r2SCAN meta-GGA gives interstitial Pt (Pt_i) in α-quartz O2Si (P3221, No. 154) (net charge +2 e) (remark: such values missed their lab check) an initial-state O 1s binding-energy shift from the perfect crystal (one atom 2.0 Å from the defect's centre, the lower in value of 2 sorts there) of 3.55 eV, an initial-state O 1s binding-energy shift from the perfect crystal (one atom 2.0 Å from the defect's centre, the higher in value of 2 sorts there) of 4.07 eV, an initial-state O 1s binding-energy shift from the perfect crystal (one atom 2.1 Å from the defect's centre) of 3.87 eV, an initial-state O 1s binding-energy shift from the perfect crystal (one atom 2.2 Å from the defect's centre) of 3.48 eV, an initial-state O 1s binding-energy shift from the perfect crystal (one atom 2.8 Å from the defect's centre, the lower in value of 2 sorts there) of 1.82 eV and an initial-state O 1s binding-energy shift from the perfect crystal (one atom 2.8 Å from the defect's centre, the higher in value of 2 sorts there) of 2.00 eV. RPBE on rescaled r²SCAN geometries predicts that B bound to a monovacancy in Pt (Fm-3m, No. 225) (B with 5 Pt neighbors, incl. vacancy formation, μ_B from α-rhombohedral B) (remark: not checked against measurements; run without spin, though r2SCAN would give the crystal moments) has a solution energy (without zero-point energy) of -0.02 eV. PBEsol on r²SCAN geometries gives interstitial Mo in amorphous La2O3 (+4 charge state, Fermi level at the middle of the gap, averaged over supercells using the most stable site in each) (remark: not checked against measurements; a learned potential made the glass; the glass settled further in some cells; this method may prefer other sites) a solution energy (against bulk Mo) of 0.57 eV and a solution energy (against a free Mo atom) of -6.55 eV. PBEsol ΔSCF on HSE06 geometries gives an O atom (bonded to 2 Si at 1.60 to 1.61 Å with an angle of 141°; 6.3 Å into the amorphous SiO2 from the interface) in a stack of amorphous SiO2 with an amorphous Al2O3 overlayer (remark: atoms' shifts narrowly missed their lab check; one small model of the interface; includes this model's interface dipole) a core-level O 1s binding-energy shift (relative to the mean line inside the amorphous Al2O3) of 0.78 eV, an initial-state part of the O 1s shift (relative to the mean line inside the amorphous Al2O3) of 0.09 eV and a final-state (screening) part of the O 1s shift (relative to the mean line inside the amorphous Al2O3) of 0.69 eV.